Calculated properties

With r²SCAN, we obtain for Zr3Pd4P4 (space group #71) an E_form of -1.00 eV atom⁻¹.
Calculations on VAgAu4 (space group #47) with r²SCAN yield an E_form of -0.09 eV atom⁻¹.
Calculations on CrSbPoO6 (space group #163) with r2SCAN+U yield an E_form of -1.71 eV atom⁻¹.
With r2SCAN+rVV10, we obtain for orthorhombic CsPbBr3 an E_form of -1.48 eV atom⁻¹.
With r2SCAN+rVV10, we obtain for C10H20N4O4S (space group #2) an E_form of -0.40 eV atom⁻¹.
With r²SCAN, we obtain for LaAuSi (space group #194) an E_form of -0.94 eV atom⁻¹.
Calculations on MnInTiSe3 (space group P21/m) with r²SCAN yield an E_form of -0.91 eV atom⁻¹.
With r2SCAN+rVV10, we obtain for CuICl (space group P-1) an E_form of -0.47 eV atom⁻¹.
With r²SCAN, we obtain for ScZrNiIr (space group #216) an E_form of -0.75 eV atom⁻¹.
Calculations on Zn2AsCl (space group #122) with r²SCAN yield an E_form of -0.62 eV atom⁻¹.
With r²SCAN, we obtain for ScNi5P (space group #123) an E_form of -0.49 eV atom⁻¹.
With r²SCAN, we obtain for GdY2SbO7 (space group Cmcm) an E_form of -3.23 eV atom⁻¹.
Calculations on Li2PdSe2 (space group Cmc21) with r²SCAN yield an E_form of -0.94 eV atom⁻¹.
Calculations on K2C2 (space group #142) with r²SCAN yield an E_form of 0.14 eV atom⁻¹.
With r²SCAN, we obtain for CaLaPd5Sb2 (space group #123) an E_form of -0.76 eV atom⁻¹.
Calculations on ScCu4Zn (space group #216) with r²SCAN yield an E_form of -0.23 eV atom⁻¹.